Computed values

## tetragonal GeSn2Zn3O6 in P4mm, at the lattice parameters of CdSn2Zn3O6
r2SCAN+rVV10 results
nearest-neighbor distance averaged over all atoms: 2.064 Å
mean distance between the germanium site and the 4 closest atoms: 2.144 Å

## tetragonal AuCu2S2 in I4/mmm
rev-vdW-DF2 results
density of states N(E) averaged over approximately E_F ± 0.2 eV: 0.202 states/eV per atom

## C2Cl4N3P in Cmcm, +1.5% biaxial strain in the (010) plane, other dimensions held
HSE06+D3 results
calculated E_gap: 5.0 eV

## MnIr3O8 in R-3m, +1% uniaxial strain along [11-20]
PBEsol+DMFT results
maximum long-time d-shell magnetic moment in the paramagnetic phase: 3.130 Bohr magnetons
maximum instantaneous local moment of a d shell: 3.313 Bohr magnetons

## cubic Ta7Ir in Im-3m
HSE results
calculated E_gap: 0.0 eV

## triclinic C22H24S2 in P-1, at p = 2 GPa
PBEsol+D3(BJ) results
remark: doubtful
hole effective mass m_h* harmonically averaged over directions: 2.335 m_e

## CsICl6 in R-3
r²SCAN results
remark: doubtful
conduction-band effective mass: 1.33 m_e

## T′-type La326
r²SCAN results
E_f: -2.8 eV/atom

## orthorhombic MnFe3Ni8 in Fmmm, [001]–[010] shear strain: +1.5%
GGA-PBEsol results
density of states N(E) averaged over approximately E_F ± 0.4 eV: 1.035 states/eV per atom
near-E_F spin polarization: -27.02 %
largest single-site spin moment (m_max): 2.861 Bohr magnetons
E(ε) − E(0): 1.088 meV atom⁻¹
shearing stress (τ): 2.171 GPa

## FeGa3 in P42/mnm, -0.75% uniaxial strain along [100]
rSCAN results
calculated E_g^dir: 0.855 eV

## Ta7W in Cmmm
PET-MAD-S 1.6 (machine-learned potential) results
lowest optical-branch frequency at the BZ center (negative for an imaginary mode): 80.64 cm⁻¹

## triclinic C10H7Cl2NO3S in P-1
r2SCAN+D3(BJ) results
conduction-band effective mass: 5.76 m_e

## monoclinic HfZr2Pt4As4 in Pm
HSE results
calculated E_gap: 0.0 eV

## tetragonal dimolybdenum boride in I4/mcm, at the lattice parameters of Mn2B
LAK results
density of states N(E) averaged over approximately E_F ± 0.2 eV: 0.448 states/eV per atom

## rhombohedral tricobalt carbide in R-3c
PET-OMat-S (machine-learned potential) results
remark: without LO-TO splitting
highest optical phonon frequency at Γ: 638 cm⁻¹

## tetragonal KMn4As3 in P4/mmm
PBEsol+SOC results
density of states N(E) averaged over approximately E_F ± 0.2 eV: 0.907 states/eV per atom
largest single-site spin moment (m_max): 3.484 Bohr magnetons
maximum magnitude of the site-projected orbital moment: 0.029 Bohr magnetons